Computed values

crystal	symmetry	case	method	remark	result
gaseous Sn(OH)⁻	-	triplet, anion of: hydroxotin	ωB97X-D3(BJ)	-	d(Sn–O) 2.086 Å
splitting of the silicon model compound Si(OH)₃-SiH₃ at the Si-Si bond by the F⁻ anion in water	-	1 further explicit water, etchant at 1 mol/L, associative path	PBE0-D3(BJ)/SMD//B3LYP-D4	this method missed its lab check; the change with temperature is unreliable; with so few waters the separated reactants lie too high, so the etchant seems too reactive	log10 of the reaction rate per bond in 1/s from the Eyring equation at 80 °C with 1 M etchant 8.7
the gas-phase reaction Ru(MeCp)(dmpd) + H2 → Ru(MeCp)H + Hdmpd	-	dmpd: 2,4-dimethylpentadienyl	ωB97M-V//PBE0-D3(BJ)	not checked against measurements; the saddle lies below the separated products; oxidative addition wasn't searched	enthalpy of activation at 298 K (one step, relative to separated reactants) 190.2 kJ mol⁻¹; apparent Gibbs free energy barrier of the single step at 298 K and 1 bar, relative to infinitely separated reactants 225 kJ mol⁻¹; apparent Gibbs free energy barrier of the single step at 500 K and 1 bar, relative to infinitely separated reactants 250 kJ mol⁻¹; apparent Gibbs free energy barrier of the single step at 700 K and 1 bar, relative to infinitely separated reactants 276 kJ mol⁻¹
aqueous conversion of [In(NH2OH)(H2O)5]³⁺ (octahedral, singlet, ligand bound by 1 O on N, protonated at amine N) to [In(NH2OH)(H2O)6]³⁺ (capped octahedral, singlet, ligand bound by 1 O on N, protonated at amine N)	-	balanced by liquid water; ligand, in any protonation state: hydroxylamine	ωB97M-V/SMD//B3LYP-D4 with no outer waters	not checked against measurements	ΔG° at 25 °C 10.5 kJ mol⁻¹
aluminum arsenide	-	Se_As center, charge +1, no free-carrier scattering, 1e20 defects/cm³	r²SCAN + T-matrix and Boltzmann transport	this method missed its lab check on dopants that give free carriers; the change in the bonds probably reaches beyond the atoms calculated	mean phonon-defect scattering rate τ⁻¹ at 0.5 THz from the mass perturbation V_M alone 4.6e-05 ns⁻¹; mean phonon-defect scattering rate τ⁻¹ at 1 THz from the mass perturbation V_M alone 0.00083 ns⁻¹; mean phonon-defect scattering rate τ⁻¹ at 1.5 THz from the mass perturbation V_M alone 0.0053 ns⁻¹; mean phonon-defect scattering rate τ⁻¹ at 2 THz from the mass perturbation V_M alone 0.025 ns⁻¹; mean phonon-defect scattering rate τ⁻¹ at 3 THz from the mass perturbation V_M alone 0.27 ns⁻¹; mean phonon-defect scattering rate τ⁻¹ at 4 THz from the mass perturbation V_M alone 0.26 ns⁻¹
amorphous In-Zn oxide (In:Zn = 2:1)	-	O atom (bonded to 4 In at 2.04 to 2.42 Å), defect-free, quenched sample 2	r²SCAN with semicore states	such values missed their lab check; a learned potential made the glass	¹⁷O C_Q -2.01 MHz
YPd₂Al	P6₃/mmc, hexagonal	r2SCAN structure	r²SCAN + Boltzmann transport with a constant relaxation time	this method missed its lab check on Hall coefficients for a constant mean free path; the mean Hall coefficient's sign depends on the scattering that is assumed	normal Hall coefficient at 295 K (low field along a, negative for n-type conduction) 0.322 ×10⁻¹⁰ m³/C; 295 K low-field ordinary Hall coefficient (B along c, electrons negative, holes positive) 0.419 ×10⁻¹⁰ m³/C; direction-averaged ordinary low-field Hall coefficient R_H at 295 K (negative for electrons) 0.354 ×10⁻¹⁰ m³/C
Ge(100)-(2×1) with one OH and one H coadsorbed on each dimer in a non-alternating arrangement along the row	-	surface Ge atom (bonded to O and 3 Ge; 1.7 Å below the surface's top heavy atom; one of 4 alike)	HSE06 ΔSCF on r²SCAN+rVV10 geometries	a 3p hole stands in for the 3d one	Ge 3d5/2 photoelectron peak position on a vacuum-referenced binding-energy scale calibrated with one experimental line 34.47 eV; Ge 3d5/2 binding energy shift relative to the substrate peak 0.52 eV
clean Si(001)-2×1, calculated in a cell of four dimers	-	reaction SiH4(g) → SiH3* + H* (dissociative adsorption) at the two atoms of one dimer (bare Si and bare Si), 1.18 nm² cell	r²SCAN+rVV10	not checked against measurements	binding energy before reaction (negative if bound) -0.40 eV; product energy referenced to the separated reactants -2.23 eV
amorphous In-Zn oxide (In:Zn = 1:1)	-	Zn atom (neighbours O at 1.90, 1.94 and 2.00 Å; H at 1.69 Å; nearest metal Zn at 2.88 Å; 1.69 Å from the defect) at an O vacancy holding one H (charge +1; as H on metal; the missing O was bonded to 3 In and 1 Zn; nearest metals Zn at 1.9 Å, In at 2.2 Å, In at 2.6 Å, In at 2.7 Å and Zn at 2.7 Å)	LAK on r²SCAN geometries	such values missed their lab check; a learned potential made the glass	zinc-67 quadrupolar coupling C_Q 16.5 MHz; EFG asymmetry parameter η 0.19
the gas-phase dissociative electron attachment e⁻ + SiF2 → SiF + F⁻	-	-	CCSD(T)//ωB97X-D3(BJ)	not checked against measurements	minimum energy thermochemically required for the reaction at 0 K 3.28 eV
CaGaN	P4/nmm, tetragonal	r2SCAN structure	r²SCAN+SOC + Boltzmann transport with a constant mean free path	not checked against measurements	three-axis average of the transverse orbital MR at a field-mean free path product of 100 T nm 0.82 %; three-axis average of the transverse orbital MR at a field-mean free path product of 1000 T nm 28 %; longitudinal orbital magnetoresistance Δρ/ρ at Bℓ = 100 T nm, averaged over three axes 0.13 %; longitudinal orbital magnetoresistance Δρ/ρ at Bℓ = 1000 T nm, averaged over three axes 3.4 %
Mo(CH₂CHCH₂)* + H* → Mo* + CH₃CHCH₂* on Mo(321)	-	-	harmonic transition-state theory on RPBE//rev-vdW-DF2	the saddle is only one stage's, and another may be higher; DFT didn't follow the whole path	200 °C forward rate constant per site at unit coverages, log10(k/s⁻¹) 0.2; 300 °C forward rate constant per site at unit coverages, log10(k/s⁻¹) 2.5; 400 °C forward rate constant per site at unit coverages, log10(k/s⁻¹) 4.2; base-10 logarithm of the per-site reverse rate constant in s⁻¹ at 300 °C and unit coverages 9.2
amorphous InGaZnO4 of low density (5.24 g/cm³)	-	O atom (neighbours Ga at 2.00 Å (which has 5 O), Zn at 2.03 Å (5 O), Zn at 2.08 Å (4 O), In at 2.10 Å (4 O); 2.91 Å from the defect) at an O vacancy (charge +2; the missing O was bonded to 1 In, 1 Ga and 1 Zn; nearest metals In at 2.6 Å, Zn at 2.9 Å and Zn at 3.4 Å)	LAK on r²SCAN geometries	such values missed their lab check; a learned potential made the glass; includes a lasting rearrangement of the glass	¹⁷O C_Q -2.11 MHz; EFG asymmetry parameter η 0.47
tantalum nitride	P-6m2, hexagonal	WC-type structure, in compression along [10-10], other stresses relaxed	DFT-r2SCAN	-	dilatation ΔV/V_0 at an applied compressive strain of 0.8% -0.5 %; dilatation ΔV/V_0 at an applied compressive strain of 2% -1.2 %; dilatation ΔV/V_0 at an applied compressive strain of 4% -2.3 %; dilatation ΔV/V_0 at an applied compressive strain of 6% -3.4 %; dilatation ΔV/V_0 at an applied compressive strain of 8% -4.5 %; dilatation ΔV/V_0 at an applied compressive strain of 10% -5.5 %
baddeleyite (zirconium dioxide)	-	S_O center, in its lowest form at each charge	DD-r²SCAN	not checked against measurements	(+2/0) transition level above the valence band 2.44 eV; pressure coefficient of ε(+2/0) − E_V -14 meV/GPa; pressure coefficient of the (+2/0) transition level relative to the conduction band, as depth below the CBM 16 meV/GPa
adsorbed layer of N atoms on Al/Ir-terminated IrAl(110)	-	1.02 nm² cell	r²SCAN+rVV10//rev-vdW-DF2	not checked against measurements; the surface itself rearranges	average formation energy per adsorbate with respect to N₂ gas, 5.9 adsorbates/nm² 0.10 eV; average formation energy per adsorbate with respect to N₂ gas, 11.7 adsorbates/nm² 0.27 eV
platinum	Fm-3m, cubic	suspended (100)-oriented film, 1.18 nm in thickness,, 6 atomic layers	r²SCAN on rescaled PBEsol geometries	not checked against measurements	excess energy with respect to bulk at 0 K 0.332 eV/atom; (E − E_bulk)/A at 0 K (A the nominal surface area) 2.05 J/m^2
AlN with dual cation substitution by Zn (33.3%) and Ta (16.7%) in the layered-hexagonal (h-BN-type) phase, layers held planar	-	stress-free, one quasi-random Al24Zn16Ta8N48 cell	r²SCAN+rVV10	not checked against measurements	relative energy (wurtzite phase = 0) 124.9 meV per formula unit
transition state of the gas-phase reaction Si(CH3)3(NHSi(CH3)3) + Si(NH2)4 → Si(CH3)3(NH2) + Si(CH3)3(NHSi(NH2)3)	-	singlet path; second reactant: a molecular model of an amino group; surface modeled: silicon nitride	ωB97X-D3(BJ)	-	Si-N distance (shorter breaking bond) 1.83 Å; Si-N Mayer bond order (shorter breaking bond) 0.81; Si-N distance (longer breaking bond) 1.86 Å; Si-N Mayer bond order (longer breaking bond) 0.93; Si-N distance (shorter forming bond) 2.01 Å; Si-N Mayer bond order (shorter forming bond) 0.58
Os₂Al₃	I4/mmm, tetragonal	Oᵢ center	LAK + defect scattering theory	not checked against measurements; spin-orbit coupling would change it	average residual resistivity per at.% over crystal directions, dilute limit 58.1 μΩ cm per at.%
V_O in amorphous Ga-Zn-O (Ga:Zn = 2:1 at. ratio)	-	mean over samples	DFT-r2SCAN	a learned potential made the glass; not checked against measurements	long-range diffusion barrier relative to the most stable site, q = +2 1.56 eV
reaction of the OH⁻ anion with SiH(GeH₃)F–GeH₃ (model compound for SiGe) that cleaves the Si–Ge linkage in water	-	3 further explicit waters, etchant at 1 mol/L, associative path	ωB97M-V/C-PCM//B3LYP-D4	this method missed its lab check; the change with temperature is unreliable; rough, as its top isn't a saddle; ωB97M-V's barriers for Ge and SiGe are far above those from measured etch rates	log10 of the reaction rate per bond in 1/s from the Eyring equation at 80 °C with 1 M etchant 6.0
hydroxylated β-Ga₂O₃(010) surface (5.8 terminal OH nm⁻², 5.8 bridging OH nm⁻²)	-	reaction O-GaMe2* + O → O-GaMe(CH2)* + OH (hydrogen abstraction by a radical; following O-H* + GaMe3 → O-GaMe2* + CH4; the grafted Ga is bonded to one O and one OH of the surface), 1.37 nm² cell	transition-state theory on ωB97M-V//r²SCAN+rVV10	not checked against measurements; a spin crossing wasn't calculated	log10(rate/s⁻¹) per free site from the gas at 1 Torr, 100 °C 3.1; log10(rate/s⁻¹) per free site from the gas at 1 Torr, 200 °C 3.2; log10(rate/s⁻¹) per free site from the gas at 1 Torr, 300 °C 3.3; log10(rate/s⁻¹) per free site from the gas at 1 Torr, 400 °C 3.4; log10 of the rate constant in s⁻¹ from the adsorbed state at 100 °C 8.5; log10 of the rate constant in s⁻¹ from the adsorbed state at 200 °C 9.3
gas-phase dissociative electron attachment e⁻ + WCp2 → WCp⁻ + Cp	-	-	PBE0-D3(BJ)//ωB97X-D3(BJ)	not checked against measurements; a ground state's spin is unsure	minimum energy thermochemically required for the reaction at 0 K 5.15 eV
nitrogen substituting for oxygen in amorphous indium zinc oxide with In:Zn = 5:1	-	at an O site originally bonded to In at 2.04 Å, In at 2.07 Å, In at 2.11 Å, Fermi level at the conduction band minimum, against ½N2 and ½O2	HISS	a learned potential made the glass; not checked against measurements, and a related check on crystals missed; one site in one model	E^f (q = +1) 5.24 eV; E^f (q = -1) 4.75 eV
formation of SiF₄ and Ge(OH)₄ from HF and SiF₃(OGe(OH)₃) in an aqueous medium	-	undissociated molecules at 1 mol/L in pure water, no explicit solvent	LC-ωPBE-D3(BJ)/SMD//B3LYP-D4	checked against only a few measurements; the continuum hydrates HF too weakly	ΔG at 25 °C -11.6 kJ mol⁻¹
gaseous [BeCl2]2	-	-	PBE0-D3(BJ)	-	dipole moment of the molecule, μ 0.00 D; ε_HOMO -9.09 eV; computed E_gap (HOMO-LUMO) 8.37 eV; ZPVE 28.3 kJ mol⁻¹; standard absolute molar entropy, 298 K 363 J/(mol K); ω of the strongest IR band (harmonic) 885 cm^-1
bare CoSi2(111), ending in a Si-Co-Si trilayer	-	surface Si atom (bonded to 3 Co and 2 Si, and to Al of the adsorbate; level with the adsorbate-free surface's top heavy atom; one of 3 alike) beside reacted AlHMe2 (split into CH3Al (on Co and Si), H (on Co and Si) and CH3 (on Si)), coverage 0.91 per nm²	r²SCAN on r²SCAN+rVV10 geometries	other products may be lower	Si Bader charge (ground state) 0.19 e; final-state partial charge on Si from Bader analysis, including the charge of the core hole -0.66 e; range (max − min) of Si 2p3/2 shifts over like atoms in the initial-state approximation 0.06 eV
a-Si₃N₄ surface bearing 4.3 NH₂ groups and 4.3 NH groups per nm²	-	reaction [C2H2N3]* + HfCp(NMe2)3 → NMe2* + [C2H2N3]Hf(C5H5)(NMe2)2 (HfCp(NMe2)3 = (cyclopentadienyl)tris(dimethylamido)hafnium) at a full inhibitor layer of 1,2,4-triazole (bound by triazole + NH2* → C2H2N3* + NH3; 3.4 per nm²), 1.16 nm² cell	rev-vdW-DF2//r²SCAN+rVV10	not checked against measurements; its edge-sharing tetrahedra may be unusually reactive; one patch of a glass that a learned potential made; the separated products may be too high; the slab has a lower form	ΔE_rxn (separated reactants → separated products) -0.83 eV
decomposition of adsorbed CNH to adsorbed NH and adsorbed atomic carbon on the Cu(111) surface	-	-	harmonic transition-state theory on r²SCAN+rVV10//rev-vdW-DF2	the same calculation in rev-vdW-DF2 missed its lab check on barriers	log10(k_1/s⁻¹), forward step, T = 200 °C -15.1; log10(k_1/s⁻¹), forward step, T = 300 °C -10.5; log10(k_1/s⁻¹), forward step, T = 400 °C -7.3; base-10 logarithm of the per-site reverse rate constant in s⁻¹ at 300 °C and unit coverages 5.8
pre-reaction adduct for gas-phase formation of MoH(O)Cl₃ and SiCl(OSiH₃)₃ from MoOCl₄ and SiH(OSiH₃)₃	-	singlet; second reactant: a molecular model of a hydride; surface modeled: silica	PBE0-D3(BJ)//ωB97X-D3(BJ)	not checked against measurements	298 K enthalpy referenced to the isolated reactants -41.5 kJ mol⁻¹